First-principles data

Task: estimate the r2SCAN result for Rb2LiBi (Cmcm) (-1% biaxial strain parallel to (001)).
Answer: minimum optical phonon frequency ω_min at the Γ point (imaginary modes negative) 38.84 cm^-1

Q: What does SOGGA give for Sn3PbF4Br4 (Cm)?
A: The electron effective mass m* is 0.32 m_e.

Task: estimate the r2SCAN50 result for W2SnS3Se3 (Cm) (+1.6% biaxial strain parallel to (001)).
Answer: calculated bandgap energy 2.41 eV

Task: estimate the r2SCAN result for SrTeF6 (C2/m).
Answer: minimum optical phonon frequency ω_min at the Γ point (imaginary modes negative) -25.22 cm^-1, average ε∞ 2.055 and directionally averaged long-wavelength refractive index 1.433